[LDA] SrAuP [I-4m2, tetragonal]: density of states within about 0.4 eV of the Fermi energy = 0.247 states/eV per atom
[PBEsol] Nb4Co6SiGe [P-3m1, trigonal], 1/1 superlattice: density of states within about 0.4 eV of the Fermi energy = 1.149 states/eV per atom
[HSE06] Ta6WIr5 [Cmmm, orthorhombic]: density of states within about 0.4 eV of the Fermi energy = 0.662 states/eV per atom
[r2SCAN+rVV10] Mo2CoNi [Pmm2, orthorhombic]: density of states within about 0.4 eV of the Fermi energy = 0.806 states/eV per atom
[rev-vdW-DF2] SrLaAu4Sn4 [P4mm], 1 + 1 superlattice: density of states within about 0.4 eV of the Fermi energy = 0.403 states/eV per atom
[optPBE-vdW] LaCePt8 [P4/mmm, tetragonal], 1/1 superlattice: density of states within about 0.4 eV of the Fermi energy = 1.626 states/eV per atom
[optB88-vdW] CaPtSi [P4/nmm, tetragonal]: density of states within about 0.4 eV of the Fermi energy = 0.578 states/eV per atom
[LDA (VWN)] Pt2B [P4/mmm, tetragonal]: density of states within about 0.4 eV of the Fermi energy = 0.292 states/eV per atom
[r2SCAN] TaTiRu2 [Pmma, orthorhombic], 1/1 superlattice: density of states within about 0.4 eV of the Fermi energy = 0.659 states/eV per atom
[r2SCAN] TiNbW2C3 [P2/m, monoclinic], 2/2 superlattice: density of states within about 0.4 eV of the Fermi energy = 0.318 states/eV per atom
[r2SCAN+D3(BJ)-ATM] CuSF [C2/m]: density of states within about 0.4 eV of the Fermi energy = 0.498 states/eV per atom
[r2SCAN] NbTiWCo [P4mm]: density of states within about 0.4 eV of the Fermi energy = 0.843 states/eV per atom
[TM] Ca2La2Zn2Al [R-3m, rhombohedral], 2/2 superlattice: density of states within about 0.4 eV of the Fermi energy = 1.050 states/eV per atom
[PBEsol] TaPd5 [C2/m, monoclinic]: density of states within about 0.4 eV of the Fermi energy = 0.558 states/eV per atom
[LDA] CaMnAsH [P4/nmm]: density of states within about 0.4 eV of the Fermi energy = 0.425 states/eV per atom, near-EF spin polarization = -27.10 %, maximum site-projected spin moment = 1.665 μ_B
[PBEsol] α-yttrium: density of states within about 0.4 eV of the Fermi energy = 1.659 states/eV per atom
[r2SCAN] Nb2Ta2Co6AgIr [R3m, rhombohedral], 2/2 superlattice: density of states within about 0.4 eV of the Fermi energy = 0.896 states/eV per atom, near-EF spin polarization = -8.00 %, maximum site-projected spin moment = 1.808 μ_B
[r2SCAN] IrPtAl2 [R-3m, rhombohedral], 4/4 superlattice: density of states within about 0.4 eV of the Fermi energy = 0.336 states/eV per atom
[PBEsol] MnPd4Ni3 [I4/mmm, tetragonal]: density of states within about 0.4 eV of the Fermi energy = 1.324 states/eV per atom, near-EF spin polarization = -29.17 %, maximum site-projected spin moment = 3.641 μ_B
[LDA] Pu2Ir3Rh3B4 [P6/mmm, hexagonal], 1/1 superlattice: density of states within about 0.4 eV of the Fermi energy = 1.146 states/eV per atom, near-EF spin polarization = 73.67 %, maximum site-projected spin moment = 5.088 μ_B
[MGGAC] Sr2Fe2BiAsN [Cm, monoclinic], 1/1 superlattice (remark: not the ground state; doubtful: the cells may be in different spin or electronic states, so their differences needn't come from the stated change): density of states within about 0.4 eV of the Fermi energy = 0.673 states/eV per atom
[r2SCAN] Au2NiRhO4 [R-3m, rhombohedral], 1/1 superlattice: density of states within about 0.4 eV of the Fermi energy = 0.327 states/eV per atom, near-EF spin polarization = 57.40 %
[BEEF-vdW] KNaCd2Bi2 [P-3m1]: density of states within about 0.4 eV of the Fermi energy = 0.120 states/eV per atom
[r2SCAN+D3(BJ)-ATM] Ba2Sr2Hg3Ga [Pmm2, orthorhombic], 1/1 superlattice: density of states within about 0.4 eV of the Fermi energy = 0.785 states/eV per atom
[r2SCAN] Cu3Sn [P6_3/mmc, hexagonal]: density of states within about 0.4 eV of the Fermi energy = 0.271 states/eV per atom
[PBEsol] ScRh2NiC [P4/mmm]: density of states within about 0.4 eV of the Fermi energy = 0.612 states/eV per atom
[mBEEF] TlInSn2Bi2 [Pm, monoclinic], 2/2 superlattice: density of states within about 0.4 eV of the Fermi energy = 0.504 states/eV per atom
[rSCAN] metallic silver [Im-3m, cubic]: density of states within about 0.4 eV of the Fermi energy = 0.267 states/eV per atom
[MS-B86bl] VPt4 [I4/m, tetragonal]: density of states within about 0.4 eV of the Fermi energy = 1.118 states/eV per atom
[HSE06] TaVIr2 [P4/mmm], 1 + 1 superlattice: density of states within about 0.4 eV of the Fermi energy = 0.595 states/eV per atom
[MS-PBEl] Nb2Ir2SiGe [P-6m2, hexagonal]: density of states within about 0.4 eV of the Fermi energy = 0.332 states/eV per atom
[PBEsol] Sr2Cu2AlGaN2 [P4mm, tetragonal], 1/1 superlattice: density of states within about 0.4 eV of the Fermi energy = 0.305 states/eV per atom